Crystal & Symmetry & System & Theory & Remark & Result \\
\hline
Zn$_{2}$V$_{3}$N & P4$_{1}$32, no. 213 & - & DFT-PBEsol & - & volume 11.4 Å³/atom \\
ordered NbWS$_{2.5}$Se$_{1.5}$ & P1, no. 1 & Cl$_{Se}$ (site 1 of 3), 1 out of 6 & r2SCAN+rVV10 & - & lattice constant a 3.291 Å; lattice constant b 5.701 Å; lattice constant c 12.79 Å; mean distance from the doped site to its 3 nearest neighbours 2.486 Å; change in volume per atom -2.287 % \\
CaOCl & - & neutral v$_{Cl}$ in a sheet, 24 atoms/cell & MS0 & doubtful & ionization potential 6.79 eV \\
Ru$_{8}$OsAs$_{6}$ & R$\bar{3}$, no. 148 & - & r2SCAN+SOC & - & computed band gap 0.00 eV \\
In$_{4}$AuIrSr$_{2}$ & Amm2, no. 38 & neutral v$_{Ir}$, 32-atom supercell, elemental reference states & hybrid DFT (HSE06) & doubtful: it includes the strain energy of another functional's geometry & formation energy 1.06 eV \\
BaLa2ZnS5 & I4/mcm & Cd substituting for Zn, 1 in 4 & DFT (r2SCAN) & - & lattice constant a 8.017 Å; lattice constant c 13.84 Å; mean distance from the doped site to its 4 nearest neighbours 2.435 Å; change in volume per atom 1.432 % \\
tetragonal dizinc titanate & - & Hf$_{Ti}$, 1 out of 4 & vdW-DF2 & doubtful: it includes the strain energy of another functional's geometry & substitution energy -1.16 eV \\
Au$_{4}$Pd$_{4}$Ba$_{3}$ & I$\bar{4}$2m, no. 121 & neutral H$_{i}$, 33 atoms/cell & mBEEF & - & density of states within about 0.4 eV of the Fermi level 0.216 states/eV per atom \\
Ta2NbMo2S10 & P1 & Sb substituting for S (site 5 of 10), 1 in 20 & r2SCAN+D3(BJ) & - & substitution energy 2.61 eV \\
Ag$_{2}$Au$_{8}$Sc & C2/m, no. 12 & (100) surface plane, 21.4 Å thick layer & r2SCAN+D3(BJ) & - & surface energy 1.46 J/m2 \\
TiCr2 & Fd-3m & - & AM05 & - & density of states within about 0.4 eV of the Fermi level 0.661 states/eV per atom \\
tetragonal zircon BiVO4 & I41/amd & - & DD-r2SCANH & - & computed widest gap near the Fermi level 4.170 eV; computed gap between filled and empty levels 4.170 eV \\
La4Sb3Bi & I4/mmm & Te substituting for Sb (site 2 of 2), 1 in 12 & WC & doubtful: it includes the strain energy of another functional's geometry & substitution energy -1.14 eV \\
SrYCuS3 & P21/m & - & SevenNet-l3i5 (machine-learned potential) & - & bulk modulus 57 GPa \\
Nb2VCr21 & C2/m & - & DFT (r2SCAN) & - & volume 11.9 Å³/atom \\
Sn$_{2}$FeNb$_{6}$ & P31m, no. 157 & neutral v$_{Nb}$ (13-fold site), 27 atoms/cell & DFT-PBEsol & - & density of states within about 0.4 eV of the Fermi level 0.825 states/eV per atom \\
ordered GeSe$_{0.5}$Te$_{0.5}$ & Pmc2$_{1}$, no. 26 & two-dimensional (2D) nanosheet, number of layers: 3 & r2SCAN+rVV10 & doubtful: the cell's symmetry or starting geometry may have kept it from a lower structure & height between the outermost atoms 14.83 Å \\
InCu$_{4}$Gd & F$\bar{4}$3m, no. 216 & Ca$_{Gd}$, 1 out of 4 & hybrid DFT (HSE06) & doubtful & net spin moment of the cell 21.25 μB; largest spin moment on one atom 6.909 μB \\
ordered Zr$_{1.5}$Ti$_{1.5}$V$_{2}$Si$_{3}$ & Amm2, no. 38 & neutral Va$_{Si}$ (next to 2 Si, 2 Ti, 4 V and 3 Zr), 32 atoms/cell & DFT (r2SCAN) & - & mean outward shift of the defect site's first shell of neighbours -0.042 Å; largest shift of a host atom 0.524 Å \\
Ge$_{2}$N$_{2}$O & Cm, no. 8 & Ir$_{Ge}$, 1 out of 12 & DFT (r2SCAN) & - & substitution energy 5.03 eV \\
ordered In$_{0.75}$Al$_{0.25}$As$_{0.75}$Sb$_{0.25}$ & Pmm2, no. 25 & S$_{Sb}$, 1 out of 4 & r2SCAN+SOC & - & computed widest gap near the Fermi level 0.217 eV; computed gap between filled and empty levels 0.000 eV \\
ZnCu$_{2}$Sr$_{2}$ & Immm, no. 71 & (100) surface plane, 4.2 Å thick layer & DFT (r2SCAN) & - & mean distance to the nearest neighbour 2.667 Å; distance between the film's outermost nuclei 2.629 Å; shortest distance between two atoms 2.348 Å \\
Au$_{2}$ScMgSi$_{2}$ & P$\bar{6}$m2, no. 187 & (11$\bar{2}$0) surface plane, 8.4 Å thick layer & DFT-PBEsol & - & density of states within about 0.2 eV of the Fermi level 0.462 states/eV per atom \\
IrMnCrSi & F$\bar{4}$3m, no. 216 & Sn$_{Si}$, 1 out of 8 & DFT-PBEsol & doubtful & substitution energy 1.96 eV \\
Ti4VN4 & I4/m & (001) surface, 8.4 Å film & SevenNet-l3i5 (machine-learned potential) & - & surface energy 1.75 J/m2 \\
ordered HgS$_{0.5}$Se$_{0.5}$ & I$\bar{4}$2d, no. 122 & (110) surface plane, 12.7 Å thick layer & DFT (r2SCAN) & - & surface energy 0.20 J/m2 \\
Pb$_{3}$Ba & R$\bar{3}$m, no. 166 & (0001) surface plane, 14.3 Å thick layer & DFT-PBEsol & - & surface energy 0.44 J/m2 \\
Sc6InGa & P4/mmm & - & DFT (r2SCAN) & - & density of states within about 0.4 eV of the Fermi level 1.361 states/eV per atom \\
SnGaPt$_{4}$ & P4/mmm, no. 123 & neutral Pt$_{Sn}$, 24 atoms/cell & DFT (r2SCAN) & - & mean outward shift of the defect site's first shell of neighbours -0.026 Å; largest shift of a host atom 0.028 Å \\
Cd5Se4Te & I-4 & (100) surface, 14.6 Å film & DFT (LDA) & - & electron affinity 5.11 eV \\
zirconium sulfocarbide MAX phase & - & (11$\bar{2}$0) surface plane, 8.5 Å thick layer & DFT (r2SCAN) & - & surface energy 2.35 J/m2 \\
Cu$_{2}$Ag$_{3}$ & R$\bar{3}$m, no. 166 & Pt$_{Ag}$ (next to 12 Ag), 1 out of 21 & MACE-MPA-0 (machine-learned potential) & - & substitution energy -0.10 eV \\